First-principles data

At the r2SCAN level, tetragonal Mn2P2Zr (space group I4/mmm, #139) shows a density of 6.41 g/cm³, an energy above competing phases of 171 meV/atom, a cohesive energy of 4.57 eV/atom and a states at Fermi level of 0.42 per eV per atom.

According to PBEsol, orthorhombic FO7Ta3 (space group Cmm2, #35) has a density of 8.45 g/cm³.